Calculated properties

Formula & Symmetry & System & Functional & Remark & D(E) averaged from about 0.2 eV below to about 0.2 eV above EF [states/eV per atom] \\
\hline
Sr2CaGa2Ge2 & Immm & (010) surface, 6.9 Å film & r²SCAN-L & doubtful & 0.600 \\